Calculated properties

HSE predicts that Ca2N3Sb [C2/c] has a mean bond length between the Sb site and its 5 nearest neighbours of 2.114 Å.